Computed values

Formula & System & Functional & Remark & Activation barrier (from the adsorbed state) [eV] & Transition-state energy (relative to the separated reactants) [eV] & Reverse barrier (from the adsorbed products) [eV] \\
\hline
α-cristobalite SiO2(101) with 4.9 NH2 per 100 Å² & etch step (*O)3Si(NH2) + HF(g) + H2O(g) → (*O)2SiF(NH2) + *OH + H2O(g) (HF breaking the Si-O back bond, with H2O as the proton's relay), 1.63 nm² supercell & HSE06-D3(BJ)//r2SCAN+rVV10 with a ωB97M-V cluster correction & r2SCAN+rVV10 missed its lab check on barriers; a lower path may exist; the surface is metastable, as it has a lower form & 1.58 & 0.38 & 0.51 \\